Simulation summary

AlAu in #14, (1 0 -2) facet; r²SCAN; surface energy 0.61 J/m2
Cs2I4Sr in #55, (0 1 0) facet; r²SCAN; surface energy 0.15 J/m2
SnTe in R3m, (01-12) surface; r²SCAN+rVV10; surface energy 0.34 J/m2
NiHfO3 in R-3, (01-15) surface; r²SCAN+U; surface energy 1.26 J/m2